Q: What does HSE06 give for SSeU [Pnma, orthorhombic] (under uniaxial strain of +0.5% in the [100] direction)?
A: The largest spin moment on one atom is 1.913 μB.